Computed values

SnGa in C2/m, No. 12 was studied in TM, where its density of states within about 0.2 eV of the Fermi level equals 0.466 states/eV per atom.
Within optPBE-vdW, InAuAg2 in P4/mmm, No. 123 is found to have an energy of formation of -0.08 eV/atom.